crystal & symmetry & system & theory & calculated minimum direct band gap [eV] & experiment \\
\hline
Hf3SSe5 & Cm & sheet, 1 layer & r2SCAN+D3(BJ) & 1.204 & - \\
HfZrO4 & Pmmn & - & HSE06@PBE & 6.212 & - \\
t-ZrO$_{2}$(100) slab & - & film 5.4 angstroms in thickness & PW91 & 2.571 & ZrO2 (tetragonal, P42/nmc): smallest direct gap = 5.87 eV (film, nanostructure, 5 nm layers in Al2O3 nanolaminate, Al2O3 absorption subtracted, optical transmission and reflection) \\
CdZn2O3 & Imm2 & (010) surface, 5.1 Å film & DFT (PBE) & 1.270 & - \\